Computed values

r2SCAN+U and HSE06 gives TiCr$_{4}$CuSe$_{8}$ [#216] a max. polar LO freq. of 306 cm-1.